First-principles data

r2SCAN predicts that S on N's site with added H near the interface of Al2O3 on GaN(0001) (depth 4.1 Å in the GaN, Ga-polar (0001) face against Al₂O₃, interface 1) (remark: one site in one model; its depth differs with its charge; not checked against measurements) has a binding energy (positive if bound) relative to interstitial H 5.1 Å into the GaN (Fermi level at the VBM of GaN) of 0.50 eV and a binding energy (positive if bound) relative to interstitial H 5.1 Å into the GaN (Fermi level at mid-gap of GaN) of 0.50 eV.